Computed values

We ran RPBE on Cs2V2I3Br3 [P-3m1] (2 + 2 superlattice) (remark: not the ground state) and found that its theoretical bandgap is 0.6 eV.

When Pt₄S₃Se₄Te [P3m1] is calculated with HSEsol, the theoretical bandgap is 0.0 eV.

When an isolated sheet of InS (two layers, parallel, S over In) is calculated with HSE06@PBE, the theoretical bandgap is 2.1 eV.

We ran LDA on CaSiSr [Pnma] and found that its theoretical bandgap is 0.2 eV.

When Hf₂OS [P6̄m2] is calculated with HSE06 (remark: doubtful: the step to a band edge, which was taken from another method's bands, may not hold here), the theoretical bandgap is 0.0 eV.

When AsMo₂OP [P2/m] (1 + 1 superlattice) is calculated with r²SCAN, the theoretical bandgap is 0.0 eV.

When an isolated sheet of SSeW (two layers, turned 180°, S over Se) is calculated with HSE06, the theoretical bandgap is 1.7 eV.

We ran HSE06@PBE on an isolated sheet of SeTeW (two layers, parallel, Te over Se) and found that its theoretical bandgap is 1.3 eV.

When In3GaTeSeS2 [P3m1] (3 + 3 superlattice) is calculated with r2SCAN+D3(BJ), the theoretical bandgap is 0.4 eV.

We ran PBEsol on Co₂Hf [Fd3̄m] and found that its theoretical bandgap is 0.0 eV.

We ran LDA on a sheet of SbGaSe2S (two layers, parallel, Se over Se) and found that its theoretical bandgap is 0.4 eV.

When an isolated sheet of Se₂SnZn (two layers, parallel, Se over Se) is calculated with HSE03, the theoretical bandgap is 1.0 eV.